Simulation summary

compound  symmetry  functional  computed band-gap energy [eV]  lab value
AlNi  C2/m, No. 12  GGA-PBEsol  0.00  AlNi (CsCl structure, Pm-3m): band gap 0 eV (metallic, no gap)